First-principles data

Q: What does r²SCAN, of the electrons alone, at long wavelengths give for Ba4HfTi3O12 (R3m)?
A: The birefringence Δn is 0.048 and the refractive index (RI) is 2.228.

Q: What does r²SCAN, of the electrons alone, at long wavelengths give for CaCdSiS4 (Ama2)?
A: The birefringence Δn is 0.207 and the refractive index (RI) is 2.270.

Q: What does PBE0, of the electrons alone, at long wavelengths give for cesium perrhenate (R3)?
A: The birefringence Δn is 0.008 and the refractive index (RI) is 1.511.

Task: estimate the r²SCAN, of the electrons alone, at long wavelengths result for Rb2NiAs2 (Cmcm).
Answer: birefringence Δn 0.695 and refractive index (RI) 2.736

Task: estimate the r²SCANh, of the electrons alone, at long wavelengths result for LaBiAl2O6 (R3).
Answer: birefringence Δn 0.046 and refractive index (RI) 2.195

Task: estimate the r²SCAN, of the electrons alone, at long wavelengths result for BiMgAlS4 (P4/nnc).
Answer: birefringence Δn 0.380 and refractive index (RI) 2.647

Q: What does r²SCAN, of the electrons alone, at long wavelengths give for cotunnite-type calcium fluoride?
A: The birefringence Δn is 0.004 and the refractive index (RI) is 1.527.
In experiments on CaF2 (Fm-3m), the size of the birefringence is 0.0025 (evaporated film, from columnar microstructure, optic axis normal to film). In experiments on CaF2 (fluorite, Fm-3m), the refractive index is 1.433 (at 589 nm).

Task: estimate the r²SCAN, of the electrons alone, at long wavelengths result for BSO4F (P3).
Answer: birefringence Δn 0.051 and refractive index (RI) 1.488